With r²SCAN+SOC, we obtain for B2 ZnMn [Pm-3m] (on the lattice of TaMn) a net magnetic moment μ of 1.86 μB/atom.